optB88-vdW//r²SCAN+rVV10 predicts that bis(cyclopentadienyl)cobalt adsorbed on a full inhibitor layer of acetic acid (bound by AcOH → C2H3O2* + ½ H2; 7.6 per nm²) on clean Ru(0001) surface (slab cell with a surface area of 1.57 nm²) (remark: not checked against measurements) has a molecular adsorption energy (negative if bound) of -0.45 eV.